Formula, Symmetry, Case, Method, Result
Nb3Ru, Pm-3n, "neutral Nb vacancy, 32-atom cell, Ru-rich", PBEsol, formation energy 3.06 eV
Y2Cu2O5, "C2/m, no. 12", "(100) slab, film thickness 22.9 Å", r2SCAN, mean distance to the nearest neighbour 1.974 Å; distance between the film's outermost nuclei 21.39 Å; shortest distance between two atoms 1.864 Å